Mn substituting for Al at the Σ5 (310)[001] symmetric tilt grain boundary in CsCl-type NiAl (1.29 solute atoms per nm²) was studied in r2SCAN meta-GGA (remark: not checked against measurements), where its E$_{seg}$ (best site, relative to the matching site in bulk NiAl, negative if bound) equals -0.14 eV.